Crystal  Symmetry  System  Method  Formation energy from competing phases (BEEF-vdW) [meV atom⁻¹]
Nb₄B (niobium boride)  Pmmn  compare: mixture  BEEF-vdW against the same mixture relaxed again  19